Simulation summary

When Zn2Ge3O8 (space group P4332) (temperature: 300) is calculated with Boltzmann equation in the hybrid HSE06, the orientationally averaged κph at T = 300 K from the BTE with HSE06 force constants is 11.87 W/(m·K), the lowest directional lattice thermal conductivity at 300 K from the Boltzmann transport equation with HSE06 is 11.87 W/(m·K), the lattice thermal conductivity anisotropy ratio κ_max/κ_min at 300 K (BTE, HSE06) is 1.00, the mean relative phonon linewidth at 300 K (BTE, HSE06) is 1.45 % and the coherence fraction κC/κL at 300 K (HSE06, BTE) is 4.47 %.
We ran r²SCAN+rVV10 on potassium manganese chloride (KMnCl3) (space group No. 62) and found that its net magnetic moment μ is 0.0 Bohr magnetons per atom.
When TiW2O8 (space group C2/c) is calculated with DFT (r2SCAN), the BTE-calculated LTC along the a axis at 300 K using r2SCAN is 2.66 W/(m·K), the phonon thermal conductivity along b at 300 K from r²SCAN Boltzmann transport calculations is 2.66 W/(m·K), the c-axis κ_lat at 300 K from first-principles Boltzmann transport (r²SCAN) is 2.45 W/(m·K), the thermal-conductivity-weighted median phonon mean free path at 300 K from r2SCAN BTE calculations is 4.0 nm, the directionally averaged lattice thermal conductivity κl at 300 K for a monoisotopic composition (Peierls–Boltzmann equation, r2SCAN) is 2.60 W/(m·K) and the four-phonon contribution to the total scattering rate of heat-carrying phonons at 300 K (BTE, r2SCAN) is 5.5 %.
We ran DFT (r2SCAN) on Ca2Pd6Be intermetallic (space group No. 225) and found that its bulk modulus B is 112 GPa.
We ran HSE06+D3 on Cd2SeS (space group No. 160) and found that its net magnetic moment μ is 0.0 Bohr magnetons per atom.
We ran DFT (r2SCAN) on barium bismuth oxide (Ba5Bi2O2) (space group No. 46) and found that its cell volume per atom is 36 A^3/atom.
We ran r²SCAN+rVV10 on Rb5CuO2S(110) surface (space group No. 123) and found that its γ_surf is 0.4 J/m^2.
We ran hybrid DFT (HSE06) on dysprosium silver oxide (DyAgO2) (space group No. 166) (remark: 4f levels left out) and found that its calculated Eg (direct) is 4.33 eV.